HSE06 on r2SCAN geometries predicts that an O atom (bonded to 1 In, 1 Ga and 2 Zn; 3.23 Å from the defect) at interstitial H (charge +1; as a hydroxyl; nearest metals In at 2.4 Å, In at 2.6 Å, Zn at 2.8 Å, Zn at 2.8 Å and Ga at 2.8 Å) in a-InGaZnO₄ model prepared by cooling at 270 K/ps (remark: such values missed their lab check; a learned potential made the glass) has a nuclear quadrupole coupling constant C_Q of ¹⁷O of -2.67 MHz.